Computed values

With RPBE, we obtain for diffusion of the pair of substitutional S and a vacancy on Al sites along the coincidence interface of Al3Sc(111) with N-terminated TiN(111) (lattices matched 1:4 by surface cells, in-plane rotation 0°, TiN lattice strained to fit by -3.4% and -3.4%) (remark: the same calculation in r2SCAN missed its lab check; an idealized interface) an E_seg relative to the same defect in bulk Al3Sc (negative = bound) of -0.73 eV.
Calculations on diffusion of the pair of substitutional S and a vacancy on Al sites along the Σ3 (112)[1-10] symmetric tilt grain boundary in L12 Al3Sc with DFT (r2SCAN) (remark: not checked against measurements) yield an E_seg relative to the same defect in bulk Al3Sc (negative = bound) of -1.83 eV.